Within DFT (r2SCAN), ordered YSi₀.₅Ge₀.₅ (No. 12) ((2+2) SL) is found to have an avg. distance from Si to its 2 NNs of 2.540 Å and an avg. distance from Ge to its 2 NNs of 2.628 Å.
In the lab, GeSe2 (phase not stated) shows a refractive index of 2.83 (at 589 nm, middle principal value). Within DFT (r2SCAN), GeSe₂ (No. 122) is found to have a strong optical absorption onset E_onset at 10 μm⁻¹ of 2.499 eV, a R at 589 nm of 27.24 %, an index of refraction at 589 nm of 3.183, an absorption index k at 589 nm of 0.002, an index of refraction at 193 nm of 1.978 and an absorption index k at 193 nm of 1.849.
LiBS2 (I-42d) was studied in DFT (PBEsol), where its bulk modulus B0 equals 73 GPa.
Within DFT (PBEsol), ordered Fe₂NiAl₀.₅Ga₀.₅ (No. 115) ((1+1) SL) is found to have a volume per atom of 11.3 Å^3/atom.